Calculated properties

r2SCAN predicts that a Ga atom (bonded to 4 O; 2.71 Å from the defect) at interstitial H (charge -1; as a hydroxyl; nearest metals Zn at 2.5 Å, Ga at 2.7 Å, Ga at 2.8 Å, Zn at 2.8 Å and In at 2.9 Å) in non-crystalline InGaZnO4 formed by cooling at 3 kelvin per picosecond (remark: such values missed their lab check; a learned potential made the glass; metals trap two of the electrons, and in HSE06 such forms are almost never as stable as charge +1) has a ⁷¹Ga NMR quadrupolar coupling parameter C_Q of 26.4 MHz and an EFG asymmetry parameter η of 0.64.